Simulation summary

m-HfO2 (-111) slab in vacuum (P21/c, 5 cation layers), with 3 NH3 taken up on each face per 44 Å² cell | r²SCAN+rVV10 (remark: not checked against measurements; sensitive to the arrangement of H; the k-mesh can miss a band edge) | two-surface average ionization energy (IE): 4.43 eV | electron affinity χ (two-surface average): 0.72 eV | calculated band gap (counting any surface states): 3.71 eV
gas-phase dissociative ionization e⁻ + Ir(hfac)(C2H4) → Ir(hfac)⁺ + C2H4 + 2 e⁻, hfac: hexafluoroacetylacetonato | ωB97M-V//ωB97X-D3(BJ) (remark: not checked against measurements) | thermodynamic threshold energy at 0 K: 10.27 eV